Relaxed structures from a DFT study of a Ga vacancy near the interface of Al2SiO5 on GaN(0001)

They can include metastable forms and reference structures, such as a clean host or a free molecule. Learned potentials proposed many of the starting structures, and made any amorphous part.

A periodic cell (Al60Ga149H8N150O152Si30, charge +3), relaxed in HSE06:
549
Lattice="11.037 11.47 0 -11.92 11.47 0 0.5053 -0.5656 23.5528" pbc="T T T"
N 0.475 1.655 0.032
N -1.183 7.819 0.02
N -4.219 8.576 0.03
N -10.437 10.129 0.027
N -8.312 12.377 0.042
N -3.84 17.015 0.043
N -1.595 19.309 0.048
N 2.68 3.937 0.059
N -3.388 5.529 0.068
N 1.003 10.117 0.091
N -2.074 10.856 0.068
N 9.41 10.887 0.052
N 3.174 12.289 0.099
N 0.057 13.111 0.058
N 2.29 15.397 0.097
Ga -7.802 7.531 0.521
N 4.108 9.028 0.524
Ga -3.423 12.183 0.488
Ga 8.058 12.208 0.511
Ga -6.501 12.856 0.519
Ga 4.947 12.947 0.541
Ga -4.317 15.171 0.533
Ga 7.147 15.191 0.549
Ga -0.778 3.003 0.627
Ga 1.442 5.347 0.572
Ga -1.585 5.997 0.584
Ga -4.755 6.807 0.626
Ga 0.612 8.282 0.603
Ga -5.583 9.809 0.562
Ga 6.019 9.874 0.579
Ga -8.623 10.537 0.595
Ga -1.203 14.451 0.642
Ga 4.098 15.971 0.592
Ga 1.027 16.752 0.641
Ga -1.981 17.467 0.607
Ga -2.514 9.054 0.69
Ga -11.775 11.37 0.696
Ga -0.332 11.369 0.732
Ga -9.693 13.612 0.678
Ga 1.825 13.632 0.708
Ga -7.5 15.646 0.659
Ga -4.917 18.443 0.691
Ga 0.195 19.796 0.656
Ga -2.937 20.573 0.653
Ga 2.74 10.521 0.775
N 4.302 7.951 1.14
N 3.775 7.707 2.395
N -3.859 3.742 2.515
N 1.475 5.328 2.538
N -7.836 7.568 2.522
N -5.605 9.879 2.524
N 5.884 9.937 2.538
N -3.431 12.163 2.47
N 8.061 12.174 2.48
N -6.504 12.913 2.488
N 4.968 12.928 2.51
N -4.298 15.215 2.499
N -7.387 16.001 2.514
N -0.757 2.992 2.574
N -1.629 6.044 2.55
N -4.733 6.808 2.58
N 0.584 8.353 2.557
N -2.509 9.1 2.616
N -8.693 10.618 2.551
N -11.795 11.384 2.613
N -0.338 11.387 2.646
N -9.602 13.676 2.598
N 1.86 13.678 2.629
N -1.213 14.452 2.586
N 4.089 15.973 2.559
N 1.008 16.771 2.584
N -2.073 17.513 2.551
N -5.153 18.285 2.563
N 0.144 19.808 2.582
N -2.95 20.579 2.594
N 2.744 10.669 2.682
Ga 0.546 1.706 3.24
Ga -2.536 2.489 3.175
Ga 2.742 4.009 3.195
Ga -0.313 4.782 3.19
Ga -3.409 5.53 3.179
Ga -6.511 6.296 3.174
Ga 5.007 6.294 3.154
Ga 1.854 7.088 3.181
Ga -1.193 7.818 3.217
Ga -4.297 8.59 3.201
Ga 7.197 8.637 3.218
Ga -7.371 9.338 3.18
Ga -10.449 10.118 3.231
Ga -2.12 10.894 3.224
Ga 9.383 10.904 3.212
Ga -5.178 11.647 3.176
Ga 6.315 11.712 3.2
Ga -8.26 12.391 3.2
Ga -2.983 13.931 3.174
Ga -6.041 14.685 3.165
Ga 5.416 14.719 3.18
Ga 2.329 15.481 3.208
Ga -0.75 16.237 3.213
Ga -3.826 16.975 3.193
Ga 1.471 18.54 3.23
Ga -1.622 19.298 3.216
Ga 4.131 9.504 3.283
Ga 0.981 10.124 3.283
Ga 3.212 12.457 3.258
Ga 0.099 13.177 3.266
N -2.533 2.477 5.126
N 2.764 4.003 5.133
N -0.307 4.776 5.136
N -3.412 5.532 5.136
N -6.516 6.298 5.132
N 4.96 6.312 5.084
N 1.917 7.088 5.116
N 7.172 8.607 5.149
N -7.388 9.356 5.14
N -5.185 11.657 5.129
N 6.298 11.67 5.148
N -8.275 12.409 5.148
N -2.984 13.939 5.125
N -6.074 14.713 5.105
N 5.41 14.711 5.135
N -3.86 17.002 5.131
N 0.555 1.707 5.178
N -1.186 7.835 5.164
N -4.302 8.598 5.153
N 4.099 9.375 5.185
N -10.474 10.127 5.173
N 0.996 10.13 5.213
N -2.103 10.894 5.169
N 9.38 10.9 5.155
N 3.207 12.422 5.199
N 0.109 13.172 5.206
N 2.316 15.469 5.162
N -0.764 16.237 5.155
N 1.443 18.541 5.173
N -1.64 19.306 5.159
Ga 0.115 -0.081 5.816
Ga 2.325 2.214 5.801
Ga -0.77 2.992 5.778
Ga -3.862 3.749 5.771
Ga 4.526 4.52 5.76
Ga 1.453 5.291 5.773
Ga -1.645 6.045 5.769
Ga -4.755 6.807 5.77
Ga 6.729 6.812 5.763
Ga -7.82 7.575 5.799
Ga 3.665 7.582 5.804
Ga 0.57 8.348 5.827
Ga -2.539 9.102 5.798
Ga 8.951 9.11 5.79
Ga -5.631 9.868 5.791
Ga 5.867 9.891 5.823
Ga -8.706 10.621 5.816
Ga -0.346 11.391 5.848
Ga -3.425 12.163 5.796
Ga 8.066 12.177 5.797
Ga -6.514 12.926 5.772
Ga 4.971 12.945 5.81
Ga 1.876 13.699 5.837
Ga -1.222 14.456 5.792
Ga -4.306 15.21 5.766
Ga 4.083 15.992 5.781
Ga 1.004 16.754 5.798
Ga -2.083 17.517 5.776
Ga 0.129 19.818 5.819
Ga 2.754 10.645 5.856
N -0.775 2.988 7.726
N -3.871 3.74 7.722
N 4.511 4.525 7.703
N 1.446 5.294 7.717
N -1.641 6.045 7.71
N -4.768 6.807 7.723
N 6.708 6.806 7.703
N -7.831 7.572 7.743
N 3.653 7.573 7.736
N 8.937 9.104 7.733
N -5.644 9.874 7.743
N -3.419 12.164 7.742
N 8.058 12.169 7.74
N -6.53 12.939 7.714
N -1.219 14.454 7.739
N -4.315 15.209 7.71
N 4.067 15.99 7.732
N 0.999 16.755 7.743
N -2.087 17.517 7.713
N 0.098 -0.085 7.773
N 2.312 2.216 7.763
N 0.578 8.359 7.775
N -2.541 9.098 7.75
N 5.839 9.877 7.761
N -8.724 10.622 7.775
N 2.753 10.623 7.807
N -0.348 11.38 7.806
N 4.951 12.937 7.751
N 1.867 13.684 7.797
N 0.124 19.834 7.77
Ga -0.319 4.77 8.343
Ga -3.422 5.541 8.307
Ga -5.199 11.669 8.347
Ga -6.094 14.722 8.35
Ga -3.864 17.008 8.3
Ga 0.528 1.704 8.379
Ga -2.536 2.483 8.373
Ga 2.756 4.015 8.372
Ga -6.532 6.292 8.404
Ga 4.952 6.288 8.397
Ga 1.895 7.067 8.394
Ga -1.199 7.828 8.363
Ga -4.318 8.588 8.372
Ga 7.172 8.584 8.364
Ga -7.401 9.335 8.427
Ga 4.08 9.336 8.439
Ga -2.128 10.873 8.427
Ga 9.359 10.882 8.404
Ga 6.286 11.675 8.37
Ga -8.274 12.4 8.395
Ga 3.204 12.405 8.427
Ga 0.085 13.174 8.402
Ga -2.98 13.949 8.372
Ga 5.387 14.73 8.37
Ga 2.315 15.487 8.4
Ga -0.763 16.238 8.356
Ga 1.448 18.542 8.39
Ga -1.646 19.304 8.362
Ga -10.485 10.143 8.456
Ga 0.991 10.14 8.485
N -3.41 5.546 10.235
N -3.853 17.015 10.224
N 0.499 1.696 10.343
N -2.533 2.49 10.337
N 2.734 4.01 10.336
N -0.313 4.759 10.293
N 1.893 7.062 10.326
N -1.17 7.812 10.3
N -4.336 8.578 10.319
N 7.158 8.564 10.297
N -5.211 11.7 10.272
N 6.268 11.691 10.3
N -2.973 13.967 10.33
N -6.112 14.738 10.293
N 5.371 14.74 10.316
N -0.755 16.233 10.305
N 1.438 18.544 10.325
N -1.637 19.292 10.3
N -6.549 6.27 10.364
N 4.936 6.263 10.351
N -7.409 9.309 10.38
N 4.076 9.301 10.391
N -2.172 10.866 10.4
N 9.312 10.878 10.364
N -8.285 12.395 10.361
N 3.196 12.392 10.395
N 0.062 13.165 10.363
N 2.294 15.483 10.367
N -10.508 10.175 10.462
N 0.976 10.168 10.504
Ga -1.653 6.038 10.845
Ga -4.33 15.263 10.841
Ga -2.097 17.513 10.84
Ga 2.281 2.208 10.864
Ga -3.883 3.792 10.857
Ga 1.428 5.301 10.944
Ga -4.766 6.781 10.886
Ga 6.719 6.779 10.88
Ga -5.639 9.894 10.92
Ga 5.855 9.872 10.907
Ga -6.523 12.941 10.927
Ga 4.961 12.946 10.942
Ga 1.841 13.684 10.896
Ga 0.115 19.807 10.944
Ga -0.78 3.009 10.957
Ga 4.492 4.506 11.02
Ga 0.575 8.322 10.961
Ga -2.563 9.027 11.004
Ga 8.914 9.051 10.998
Ga 11.04 11.406 11.024
Ga -3.483 12.194 10.96
Ga 8.009 12.182 10.964
Ga -1.221 14.481 10.968
Ga 4.054 15.984 11.042
Ga 0.988 16.787 10.954
Ga -7.856 7.536 11.11
Ga 3.638 7.522 11.112
Ga -8.678 10.602 11.083
Ga 2.816 10.597 11.117
Ga -0.443 11.412 11.052
H -2.402 8.701 12.494
H 9.085 8.926 12.52
O 6.146 10.17 12.636
O -5.536 10.369 12.639
O 2.208 2.075 12.726
O -3.9 3.787 12.708
O -1.705 5.652 12.69
O -4.652 6.38 12.669
O -4.384 15.3 12.689
O -2.142 17.145 12.685
O -5.088 17.883 12.669
O 1.161 5.459 12.842
O 0.913 8.163 12.796
O -3.596 12.563 12.829
O -6.49 13.298 12.789
O 5.019 13.264 12.813
O 1.787 13.547 12.76
O 0.354 19.687 12.765
O -0.389 3.149 12.87
O 4.116 4.161 12.883
O 3.533 7.081 12.89
O 3.308 10.449 12.892
O -8.26 10.477 12.866
O -0.863 11.848 12.902
O 10.622 11.808 12.891
O 7.9 12.474 12.856
O -0.813 14.629 12.87
O 3.721 15.618 12.913
O 0.736 16.94 12.852
O 3.073 18.583 12.89
Al -4.833 13.736 13.409
Al 6.681 13.689 13.422
Al 0.587 1.756 13.483
Al -0.35 4.825 13.465
Al -3.307 5.416 13.486
Al 0.157 13.242 13.513
Al -0.786 16.304 13.456
Al -3.741 16.886 13.483
Al -8.086 13.708 13.574
Al 3.423 13.696 13.602
Al 2.092 6.696 13.76
Al 1.714 18.092 13.821
Al 9.058 11.566 13.9
Al -2.448 11.659 13.887
O -3.375 10.095 14.005
Si -5.059 10.072 14.111
Si 0.506 8.826 14.22
Si 6.441 9.989 14.166
Si 0.051 20.277 14.223
Al -5.13 7.031 14.271
Al 6.318 7.008 14.275
O 8.128 10.015 14.282
Si 4.212 4.768 14.407
O 1.296 10.216 14.43
Si -8.679 10.814 14.358
Si 2.834 10.799 14.373
Si 3.846 16.211 14.443
O -10.211 10.21 14.455
O -3.359 7.039 14.601
O -5.556 8.631 14.611
O -1.02 8.898 14.555
O -3.831 18.446 14.63
O 5.904 8.588 14.733
O -8.498 12.382 14.652
O 3.009 12.361 14.665
O -1.454 20.3 14.694
O 5.498 5.581 14.824
O -3.159 15.908 14.829
O 5.118 17.058 14.838
O -2.785 4.489 14.887
Al -2.694 8.647 14.873
Al 8.808 8.521 15.033
O 2.885 5.515 15.069
O 1.119 7.549 15.116
O 5.954 11.148 15.144
O -4.847 13.827 15.09
O 6.73 13.798 15.106
O -7.898 14.729 15.102
O 3.665 14.703 15.134
O 2.514 16.952 15.091
O 0.713 18.998 15.087
O 0.734 1.686 15.161
O -0.32 5.253 15.249
O -5.458 11.146 15.223
O 0.304 13.141 15.187
O -0.706 16.675 15.237
O 9.314 12.134 15.483
O -2.256 12.208 15.479
O -7.989 10.287 15.81
O 3.484 10.256 15.843
Si -1.749 4.787 16
Si -2.139 16.175 15.969
O -2.999 9.233 16.437
Al -0.337 18.191 16.438
Al 0.947 0.724 16.513
Al 0.056 6.762 16.457
Al -6.424 11.141 16.63
Al 5.04 11.098 16.585
Al 0.569 12.235 16.567
Si -5.299 13.893 16.576
Si 6.206 13.856 16.575
Al -8.426 13.845 16.663
Al 3.112 13.842 16.722
O -1.406 3.358 16.784
O 8.588 8.693 16.759
O -6.688 13.001 16.848
O 4.836 12.953 16.828
O -1.829 14.797 16.801
O 1.712 3.474 16.871
Al 2.677 5.016 16.874
O -10.796 10.493 16.885
O 0.721 10.52 16.899
Al 9.034 13.035 16.863
O 1.347 14.929 16.9
O -2.214 17.544 16.88
O -1.795 6.105 16.965
Al -2.488 12.812 17.026
Al 2.346 16.472 16.952
O 6.129 15.296 17.236
O -5.402 15.362 17.181
Al -8.913 10.601 17.344
O -9.34 12.406 17.252
O 2.201 12.401 17.292
Al 2.59 10.599 17.399
O 1.037 17.612 17.402
O 1.419 6.15 17.457
O -0.35 8.119 17.483
O 7.351 13.04 17.518
O -0.771 19.515 17.529
Al 0.205 3.189 17.648
O 3.847 6.704 17.613
O 6.692 6.882 17.627
O -4.197 13.149 17.601
Al -0.21 14.681 17.616
O 3.891 3.889 17.698
O 3.451 17.984 17.657
O -0.274 1.349 17.824
O -4.773 6.739 17.788
O 6.515 10.032 17.777
O 3.534 15.285 17.764
Si -3.367 9.703 17.883
O -4.963 10.179 17.942
O -0.633 12.847 17.87
Si 0.343 9.408 18.037
Si 8.087 9.6 17.979
Al -3.471 18.265 18.043
Si -0.065 20.825 18.021
O -7.351 10.755 18.17
O 4.171 10.778 18.19
O -2.567 11.192 18.217
O 1.574 20.478 18.172
Al -3.048 6.723 18.267
Si 5.284 6.98 18.346
O 1.978 9.033 18.266
O 8.876 10.989 18.347
Al 1.992 18.747 18.433
Si -6.186 6.781 18.525
Al 2.359 7.289 18.484
Al -6.484 15.542 18.495
Al 5.079 15.465 18.609
O -3.034 8.43 18.836
O -0.582 15.655 19.004
O -0.192 4.042 19.087
O 8.285 8.372 19.122
Al -6.215 9.857 19.128
Al 5.438 10.16 19.205
Al 10.27 11.574 19.228
O -3.088 16.856 19.216
O -0.661 21.647 19.239
O -2.645 5.289 19.286
O -6.637 8.169 19.269
O 4.928 8.318 19.278
O -0.271 10.217 19.251
Al -1.209 11.645 19.26
O 5.371 5.636 19.369
Al 7.094 13.168 19.366
O -2.693 14.106 19.422
O -2.348 2.528 19.462
Al -4.361 13.476 19.466
Si -2.088 15.659 19.593
O 4.901 16.967 19.567
Si -1.712 4.066 19.666
O 5.751 14.231 19.662
O -5.777 14.512 19.729
O 6.535 11.535 19.936
O 1.696 18.421 20.051
O 2.302 6.988 20.15
O -4.446 11.965 20.365
O -0.784 0.881 20.872
O -5.989 10.054 20.908
O -1.209 12.423 20.895
Al 8.11 8.238 20.97
Al 5.728 5.971 21.065
O 6.522 7.489 21.149
Al 4.636 8.356 21.147
O 5.419 9.945 21.116
O -1.675 15.371 21.219
O 1.423 2.579 21.288
O -1.338 3.754 21.277
O 2.439 4.718 21.282
O 0.159 5.936 21.288
O -2.051 7.352 21.265
O -5.107 7.468 21.314
O -8.45 9.13 21.329
O -3.38 9.815 21.347
O 8.111 9.972 21.288
O 1.353 11.049 21.334
O -10.138 11.113 21.3
O 1.016 14.015 21.322
O 1.958 16.161 21.322
O -2.395 18.774 21.252
O 0.375 8.561 21.45
O 7.215 13.317 21.354
O 4.182 13.954 21.445
O -4.17 14.157 21.398
O -0.101 20.109 21.442
Al -2.038 2.103 21.514
Al -5.801 5.841 21.522
Al -6.809 8.436 21.518
Si -4.612 10.813 21.471
Si 6.772 10.83 21.477
Al -2.445 13.719 21.499
O -7.323 13.879 21.465
Si 5.797 14.33 21.528
O 6.231 15.879 21.511
O -0.01 17.503 21.51
Si 1.997 17.797 21.501
O 3.632 18.154 21.536
Al 0.471 4.232 21.577
Si 2.593 6.324 21.598
O 4.242 6.681 21.641
O 3.084 9.063 21.589
Si -5.785 14.486 21.629
Al 0.106 15.69 21.607
Al 0.838 0.992 21.722
Al -3.526 8.113 21.681
Al 0.421 12.43 21.746
Al 3.069 3.16 21.755
Si -0.563 7.263 21.806
Si -9.876 9.615 21.805
Al 2.652 14.626 21.806
Si 1.592 9.557 21.878
Si -0.936 18.789 21.855
O -5.91 16.083 22.012
H -2.923 4.975 22.603
H -1.57 10.218 22.603
H 9.902 10.269 22.586
H 3.608 11.694 22.635
H -7.84 11.834 22.576
H -3.32 16.5 22.579
N 2.205 6.476 23.272
N -4.698 11.091 23.254
N 6.733 11.092 23.267
N -2.002 1.919 23.418
N -2.429 13.401 23.402
N 5.891 14.119 23.431
N 1.914 17.976 23.386
N 0.232 4.154 23.503
N -5.973 5.696 23.534
N 7.775 8.072 23.529
N -6.8 8.744 23.472
N -5.597 14.078 23.479
N -0.19 15.623 23.524
